Simulation summary

At the DFT-PBEsol level, Al2Ga4PSb5 (No. 156) (remark: without LO-TO splitting) shows a highest zone-center phonon frequency of 346 cm⁻¹.
At the r2SCAN+D3(BJ)-ATM level, In3Ga3Sb2As2P2 (Cm) shows a hole mass (harmonic mean over directions) of 0.105 m_e and an energy of mixing from In3Ga3Sb2P4 and In3Ga3Sb2As4 in the Cm structure of -2.484 meV/atom.
At the DFT-HSE06 level, Zn4S2SeTe (No. 160) shows a mean electron effective mass of 0.16 electron masses.
At the DFT-HSE06 level, Pb2TlKBr6 (No. 146) (lattice parameters set to KTlSn2Br6 values) shows a mean distance to the nearest neighbour of 3.072 Å and a mean distance from the Pb site to its 6 nearest neighbours of 3.070 Å.